| Formula | Space group | System | Theory | Remark | Result |
|---|---|---|---|---|---|
| wurtzite aluminum nitride | P63mc | Pd incorporated on the Al sublattice (Pd(Al)), charge 0, spin 3/2, about C3v symmetry, nucleus: N with 4 Al at 1.88 to 1.90 Å, 4.8 Å from the atom with the most spin, mean of 6 alike | DD-PBE0 on HSE06 geometries | - | ¹⁴N isotropic hyperfine coupling constant 0.71 MHz; ¹⁴N anisotropic hyperfine constant b (A∥ = a + 2b) 0.31 MHz; e²Qq/h (¹⁴N) -0.13 MHz; site spin magnetisation (Voronoi-cell integration) 0.015 electrons |
| β-silicon nitride | - | Rh interstitial (Rh(i)), charge -2, spin 1/2, about C3h symmetry, nucleus: N with 3 Si at 1.73 to 1.74 Å, 6.0 Å from the atom with the most spin, mean of 6 alike | hybrid DFT (HSE06) | this charge is never the stable one | ¹⁴N isotropic hyperfine coupling constant 1.50 MHz; ¹⁴N anisotropic hyperfine constant b (A∥ = a + 2b) 0.08 MHz; e²Qq/h (¹⁴N) -2.41 MHz; nuclear quadrupole coupling asymmetry η 0.07; site spin magnetisation (Voronoi-cell integration) 0.003 electrons; Np↑ − Np↓ in the atom's PAW sphere 0.001 electrons |
| wurtzite gallium nitride | - | Re incorporated on the Ga sublattice (Re(Ga)), charge +3, spin 1/2, about Cs symmetry, nucleus: N with 1 Re at 1.88 Å and 3 Ga at 2.08 to 2.09 Å, 1.88 Å from the atom with the most spin | DD-PBE0 on HSE06 geometries | - | ¹⁴N isotropic hyperfine coupling constant -0.98 MHz; ¹⁴N anisotropic hyperfine constant b (A∥ = a + 2b) 4.05 MHz; e²Qq/h (¹⁴N) -0.76 MHz; site spin magnetisation (Voronoi-cell integration) 0.066 electrons |
| boron nitride | F-43m | Si–Si defect pair (Si(B)–Si(B)), charge +1, spin 1/2, about C2v symmetry, nucleus: N with 3 B at 1.55 to 1.57 Å and 1 Si at 1.70 Å, 1.7 Å from the atom with the most spin, mean of 4 alike | PBEsol on HSE06 geometries | - | ¹⁴N isotropic hyperfine coupling constant 14.7 MHz; ¹⁴N anisotropic hyperfine constant b (A∥ = a + 2b) 1.52 MHz; e²Qq/h (¹⁴N) -0.62 MHz; site spin magnetisation (Voronoi-cell integration) 0.035 electrons |